Simulation summary

| Crystal | Symmetry | System | Method | Result |
|---|---|---|---|---|
| AlIn$_2$GaTeSe$_3$ | #8 | - | PBE+D3(BJ) | mean interatomic distance between indium and its 4 nearest neighbouring atoms 2.649 angstrom; mean interatomic distance between aluminum and its 4 nearest neighbouring atoms 2.573 angstrom |
| SrLa | P-6m2 | (11-20) surface, 3.9 Å film | PET-MAD-S 1.6 (machine-learned potential) | surface energy σ 0.60 J/m^2 |